Simulation summary

* YLi₂SbTe₂Se₂ in P2/m: HSE06 (remark: doubtful: it includes the strain energy of another functional's geometry) energy of mixing from Li2YSbTe4 and Li2YSbSe4 in the P2/m structure 46.02 meV/atom